Calculated properties

Calculations on Ba3Be2O5 (P2_1/c, #14) with r2SCAN yield an average volume of barium atoms by Bader partitioning of 24.7 Å³, an average volume of beryllium atoms by Bader partitioning of 1.6 Å³ and an average volume of oxygen atoms by Bader partitioning of 17.7 Å³.